DFT results

compound; symmetry; system; functional; remark; volume [Å³/atom]
LuLa3O; Pm-3m; -; PBEsol; -; 26.0
Hf2Zr2MnFe3; P4mm; 2:2 superlattice; PBEsol; -; 15.1
Mo6MgCd; P-4m2; 2:2 superlattice; r2SCAN+D3(BJ)-ATM+SOC; -; 15.9
TiFe4Zn; F-43m; -; PBEsol; doubtful; 11.9